Computed values

[mBEEF] Ca2MgO3 [P-3m1]: electron effective mass m* = 0.74 m₀
[DFT-r2SCAN] PtFeHf2Sb2 [I-42d], -2.4% equibiaxial strain in (001): electron effective mass m* = 1.91 m₀